Task: estimate the PBEsol result for Rh3Co4Ru5 (C2).
Answer: heat of formation 0.1 eV atom⁻¹

In the lab, TiO2 (P42/mnm) shows a formation enthalpy of -944.75 kJ/mol, or -3.2639 eV/atom (rutile, 298.15 K, oxygen combustion calorimetry).
Q: What does vdW-DF give for rutile (TiO₂) (remark: doubtful: it includes the strain energy of another functional's geometry)?
A: The heat of formation is -3.3 eV atom⁻¹.

Q: What does PBE give for CaMgC4 (Cm)?
A: The heat of formation is 0.2 eV atom⁻¹.

Task: estimate the PBE result for the potassium rubidium nickel oxide KRbNiO₂ (Cmcm).
Answer: heat of formation -1.1 eV atom⁻¹